With HSEsol+SOC, we obtain for Ir3 Rh5 Sn4 [Pm] (remark: doubtful: it includes the strain energy of another functional's geometry) an enthalpy of mixing ΔH_mix from the Pnma end members Rh2Sn and Ir2Sn of -1.164 meV/atom.